Calculated properties

Crystal; Symmetry; Theory; Mean Bader charge on copper atoms [e]; Mean Bader charge on indium atoms [e]; Mean Bader charge on gallium atoms [e]; Mean Bader charge on sulfur atoms [e]
ordered CuIn0.5Ga0.5S2; I-42m; r2SCAN; 0.52; 1.33; 1.29; -0.92